Within r2SCAN with spin-orbit coupling, La2IrAs [No. 225] is found to have a signed inversion gap at the r2SCAN level (positive if normal, negative if inverted) of 0.00 eV.
Within rev-vdW-DF2, SiIBr3 [No. 160] is found to have a magnetic moment of 0.0 μB/atom.
Lu5Ir2 [C2/c] was studied in r2SCAN meta-GGA, where its r.m.s. velocity on the Fermi surface equals 1.96 10⁵ m/s and its intermediate-to-minimum plasma frequency ratio equals 1.3.
Within r2SCAN+rVV10, cubic Na3Bi is found to have a magnetic moment of 0.0 μB/atom.
Within RPBE, half-Heusler ZrRuSb (compare: mixture) is found to have a bandgap computed using the RPBE functional of 0.00 eV.
skutterudite-type NiSb3 was studied in anisotropic Eliashberg theory in r2SCAN, where its anisotropic Eliashberg T_c (r2SCAN) equals 0.5 K.
Ba2PtGa [No. 38] was studied in r2SCAN meta-GGA, where its D_calc equals 6.88 g/cm³, its ΔE vs. competing phases equals 55 meV per atom, its atomization energy per atom equals 3.83 eV/atom and its N(E_F) equals 0.94 per eV per atom.
Na2Sb [No. 189] was studied in r2SCAN, for the best-conducting or the mean polarisation, where its photon energy at which the imaginary part of the interband dielectric function reaches 1 (highest-conductivity polarization or polarization average) equals 0.33 eV and its lowest plasmon energy (best-conducting or mean polarization) equals 2.67 eV.
Within r2SCAN+rVV10, Hg4BClF3 [P1] is found to have a transparency bandwidth above the lowest plasmon energy of 1.45 eV, a width of the photon-energy interval showing hyperbolic behaviour of 4.17 eV, a C*_ab of 1, a L* of 71, a redness (a*) of 0.00 and a b* color value (+ yellow, − blue) of -1.
CrB-type SrSi [Cmcm] was studied in r2SCAN meta-GGA, where its minimum plasma energy ħω_p over all directions equals 1.39 eV, its maximum plasma frequency over all directions equals 3.00 eV, its r.m.s. velocity on the Fermi surface equals 4.45 10⁵ m/s, its resistivity–MFP product equals 45.2 10⁻¹⁶ Ω m², its resistivity–mean free path product along the most favorable axis equals 27.9 10⁻¹⁶ Ω m² and its ρλ along the worst axis equals 95.3 10⁻¹⁶ Ω m².
Within r2SCAN meta-GGA, ScCu2Ge2 [No. 139] is found to have a volume per atom of 16 Å³ per atom.
BaSrPt [Pnma] was studied in r2SCAN meta-GGA, where its formation enthalpy equals -0.7 eV/atom.
Within r2SCAN+rVV10, ZnSb2 [P43212] is found to have a magnetic moment of 0.0 μB/atom.
ordered Na0.5Li2.5Sb [No. 115] was studied in HSE06 hybrid DFT, where its calculated energy band gap equals 1.1 eV.
Ba2YPaO6 [No. 148] was studied in r2SCAN meta-GGA, where its magnetic moment equals 0.0 μB/atom.
KAsP2O8 [No. 12] was studied in r2SCAN meta-GGA, where its volume per atom equals 13 Å³ per atom.
CaTi3Bi4 [Fmmm] was studied in r2SCAN meta-GGA, where its D_calc equals 8.68 g/cm³, its ΔE vs. competing phases equals -52 meV per atom, its atomization energy per atom equals 3.62 eV/atom and its N(E_F) equals 0.34 per eV per atom.
Within r2SCAN+rVV10, LiAg4SbO4 [P2/c] is found to have a volume per atom of 13 Å³ per atom.
Within r2SCAN meta-GGA, Ruddlesden-Popper Sr2SnO4 [No. 139] is found to have a conduction-band effective mass of 0.38 m_0.
Sr3CdZn5O9 [Cc] was studied in DFT (PBEsol), where its formation enthalpy equals -1.9 eV/atom.
La2ThO4I2 [I4/mmm] was studied in r2SCAN+D4, where its D_calc equals 6.79 g/cm³ and its ΔE vs. competing phases equals 17 meV per atom.
Within r2SCAN meta-GGA, Li10Hf2MoN8 [No. 12] is found to have a DOS effective mass of electrons m_de of 2.02 m_0, a minimum directional electron effective mass of 0.67 m_0, a vertical energy gap from the conduction band edge to the next band up of 0.08 eV, a hole DOS mass of 1.64 m_0, a minimum eigenvalue of the hole effective-mass tensor of 0.39 m_0 and an energy separation to the next band at the valence band maximum of 0.04 eV.
YPtI [No. 166] was studied in r2SCAN+rVV10, where its effective hole mass m_h* along the direction of largest mass equals 40.11 m_0, its energy separation to the next band at the valence band maximum equals 0.56 eV, its smallest splitting between the lowest and next conduction bands near the conduction band minimum equals 1.25 eV, its minimum VB1–VB2 splitting over states near the VBM equals 0.00 eV, its magnitude of the exchange splitting of the conduction band edge equals 0.00 eV and its energy separation between the VBM and the opposite-spin valence band edge equals 0.00 eV.
Within phonons alone in r2SCAN, at 300 K, Th2AsS [No. 194] is found to have a mean free path of conduction electrons at room temperature with the r2SCAN meta-GGA of 6.2 nm.